Computed values

Ac2CuO4 (I4/mmm) by DFT-r2SCAN → ΔEf -2.81 eV per atom
Be13C5N2 (Pnnm) by DFT-r2SCAN → crystallographic density Dx 2.52 g/cm3, decomposition energy (negative if stable) 34 meV/atom, cohesive energy 5.34 eV per atom
AgAu3V4O16 (P-1) by DFT-r2SCAN → atomic volume 15.4 Å^3/atom
T′-La2CuO4 (I4/mmm) by r²SCAN+U → K0 139 GPa; vs expt.: La2CuO4 (Cmce): bulk modulus 114.5 GPa (polycrystal, 298 K, high-density powder samples)